Calculated properties

| Crystal | Symmetry | Case | Method | Remark | Result |
|---|---|---|---|---|---|
| LuInV2O8 | I-4 | - | PBEsol+U | doubtful | mh* (harmonic average over directions) 2.268 mₑ |
| CsYS2 | R-3m | - | r2SCAN | - | mean atomic volume 29.2 Å³/atom |
| CoMn2Si | F-43m | with the lattice vectors of Mn2RuSi | r2SCAN | doubtful: a control may not isolate what it is meant to, or may not be quite as described | density of states within about 0.2 eV of the Fermi energy 0.907 states/eV per atom; Fermi velocity averaged over the Fermi surface 2.942 10⁵ m/s; spin polarisation in the vicinity of the Fermi level -57.84 %; largest atomic spin magnetic moment 3.518 Bohr magnetons |
| ordered Rb2Te0.5Se0.5 | P4/mmm | - | r2SCAN+D4 | - | E_form -1.21 eV/atom |
| ordered Mg0.5Hg0.25Zn0.25S | P3m1 | - | PET-OMat-S (machine-learned potential) | without LO-TO splitting | maximum zone-center phonon frequency (no LO-TO splitting) 368 cm⁻¹ |
| Ni2AgIn3 | Cmmm | - | PBEsol | - | density of states within about 0.2 eV of the Fermi energy 0.504 states/eV per atom; Voigt–Reuss–Hill shear modulus 43.01 GPa; aggregate Young's modulus Y (VRH) 113.3 GPa; orientationally averaged unscreened plasma frequency 5.447 eV; orientationally averaged ρλ figure of merit 11.63 10⁻¹⁶ Ω m²; Poisson's ratio νH in the Hill approximation 0.318 |
| ordered Cs0.5Rb0.5S | Imm2 | - | HSE06 | - | mean atomic volume 40.8 Å³/atom |
| AlPt2Y | P63/mmc | - | PBEsol | - | wavenumber of the lowest-lying optical phonon at the Brillouin zone centre (negative if imaginary) 66.72 cm⁻¹; phonon contribution to the basal-plane electrical resistivity at 300 K 15.62 uOhm cm; phonon-limited electrical resistivity ρc at 300 K 22.01 uOhm cm; total EPC strength λ 0.326; electron mean free path (EMFP) at 300 K 8.938 nm |
| TiZrAs | I4/mmm | - | HSE06 | - | density of states within about 0.2 eV of the Fermi energy 0.376 states/eV per atom |
| AlW | Fd-3m | - | PET-OMAD-S (machine-learned potential) | - | mean atomic volume 15.0 Å³/atom |
| bismuth sodium titanate (NaBiTi2O6) | Imm2 | - | MACE-MPA-0 (machine-learned potential) | - | mean atomic volume 11.8 Å³/atom |
| Al2Ga3In2P7 | R3m | - | r2SCAN | - | theoretical density 3.850 g/cc; average nearest-neighbor distance ⟨dNN⟩ 2.393 Å; cell length a 3.949 Å; c 67.97 Å; ⟨dNN⟩ (P site, 4-fold coordination) 2.423 Å |
| MgRaAsH | P3m1 | - | HSE06 | - | E_form -0.85 eV/atom |
| CdNaRbS2 | I-4m2 | - | LDA | - | mh* (harmonic average over directions) 0.691 mₑ |
| CdB2TiO6 | R-3 | - | GAM | doubtful: it includes the strain energy of another functional's geometry | E_form -2.04 eV/atom |
| As2Se3 | C2/m | -0.5% uniaxial strain along [010] | r2SCAN+D3(BJ) | - | strain energy Es 0.167 meV per atom; σ (uniaxial, tension positive) -0.461 GPa |